Calculated properties

Q: What does G0W0@ωB97X-D3(BJ)//ωB97X-D3(BJ) give for gaseous SbH2(NHMe) (name: dihydrido(methylamido)antimony) (remark: not checked against measurements)?
A: The binding energy of occupied level 2, counted from the highest, with levels of like energy grouped is 9.6 eV, the binding energy of occupied level 3, counted from the highest, with levels of like energy grouped is 12.0 eV, the binding energy of occupied level 4, counted from the highest, with levels of like energy grouped is 12.5 eV, the binding energy of occupied level 5, counted from the highest, with levels of like energy grouped is 14.2 eV, the binding energy of occupied level 6, counted from the highest, with levels of like energy grouped is 14.9 eV and the binding energy of occupied level 7, counted from the highest, with levels of like energy grouped is 15.9 eV.

Task: estimate the DFT (r2SCAN) result for a Zn atom (bonded to 4 O; 3.48 Å from the defect) at interstitial H (charge +1; as a hydroxyl; nearest metals Zn at 2.3 Å, Ga at 2.3 Å, Zn at 2.8 Å, Ga at 2.9 Å and Ga at 3.0 Å) in In-Ga-Zn oxide (amorphous, 1:3:2 metal atomic ratio) (remark: not checked against measurements; a learned potential made the glass; includes a lasting rearrangement of the glass; without the cell's charged background, about 0.2 eV higher per unit of positive charge; with the core hole its sign may differ).
Answer: initial-state Zn 1s core-level shift (CLS) from the mean Zn binding energy in the defect-free film 0.20 eV and initial-state contribution to the Zn 1s binding energy shift, referenced to the same atom with no defect present 0.11 eV

Task: estimate the B2GP-PLYP-D3(BJ)//ωB97X-D3(BJ) result for the gas-phase dissociative ionization e⁻ + Ti(tBu)(OMe)3 → Ti(OMe)3⁺ + tBu + 2 e⁻ (remark: not checked against measurements).
Answer: thermochemical threshold at 0 K 8.63 eV

Task: estimate the DFT (PBEsol) result for the band of the Si-O stretch of OH bonded to Si (2 modes per cell) at the reacting site before the step Hf-O-H* + SiCl4 → Hf-O-SiCl3* + HCl (earlier: HfCl4 binds at O-H and loses Cl as HCl, then H2O replaces the grafted group's Cl with OH, releasing HCl (three times)) on Q³ α-cristobalite SiO2(101) surface (4.9 SiOH nm⁻²) (1.6 nm² surface cell) (remark: not checked against measurements; rough, from few k-points).
Answer: absolute IR intensity A per cell (E ∥ surface, both directions summed) 180 km/mol

Q: What does DFT (r2SCAN) give for H at an interstitial site neighboring antisite As on the B sublattice in cubic BAs [F-43m] (charge 0, C3v symmetry, local vibrational mode: the highest of 2, mainly a stretch of As-H)?
A: The harmonic vibrational wavenumber is 1863 1/cm, the harmonic mode frequency ω (64-site supercell, Brillouin zone sampled at one point) is 1835 1/cm and the harmonic wavenumber with deuterium substituted for the hydrogen atom of the defect is 1323 1/cm.

Q: What does harmonic transition-state theory on RPBE//rev-vdW-DF2 give for the reaction Al(C2H5)(acac)* → Al(acac)* + C2H5* on Al-terminated NiAl(100) (acac: acetylacetonate) (remark: the barrier may be far too high, as the top wasn't joined to the reactant; no saddle, as the path falls straight to the products)?
A: The log10 of the forward rate constant in s⁻¹ at 200 °C is -0.9, the log10 of the forward rate constant in s⁻¹ at 300 °C is 1.5, the log10 of the forward rate constant in s⁻¹ at 400 °C is 3.2 and the log10 of the reverse rate coefficient in s⁻¹ per surface site at 300 °C, for unit coverages of the reacting species is 5.3.

Q: What does r²SCAN+rVV10 give for the reaction Si-N + H2 → Si-H + H-N of one molecule with one Si-N bond in amorphous Hf2Si2O5N2 (at one 1.69 Å bond picked as typical, with the attacked Si bonded to 2 O and 2 N, and the leaving N to 3 Si at angles of 120° and 151° to the bond) (remark: this method missed its lab check on reaction energies; a learned potential made the glass; other bonds change too; the search is unsure in glasses with a metal; the attacked bond doesn't fully break)?
A: The energy of reaction from the separated gas molecule and glass, negative when energetically favored is 1.47 eV.

Task: estimate the r²SCAN on r²SCAN+rVV10 geometries result for an S atom (bonded to H and C, and to Hf of the surface; donating an H bond to O) of intact adsorbed EtSH on monoclinic HfO2 with a fluorinated (001) face carrying bridging fluorine at an areal density of 7.6 nm⁻² (adsorbed at a surface density of 0.95 × 10¹⁴ per cm²) (remark: one of several forms of this termination; the surface is metastable, as it has a lower form).
Answer: Bader effective charge of sulfur in the ground state -0.12 e, Bader charge on S in the core-hole state, including the charge of the hole -0.12 e and Bader electron gain ΔN of the adsorbate in response to core ionization (overestimates the transferred charge) 0.20